WSiC2 (P3m1, #156); MACE-MPA-0 (machine-learned potential); heat of formation: 0.1 eV per atom
barium calcium titanium oxide (BaCa2Ti3O9) (Cmmm, #65); PBE (remark: doubtful: it includes the strain energy of another functional's geometry); heat of formation: -3.0 eV per atom
aluminum indium nitride (Al4InN5) (Immm, #71); PET-OMat-S (machine-learned potential); heat of formation: -0.8 eV per atom
GeHfO4 (P21); PBE; heat of formation: -2.4 eV per atom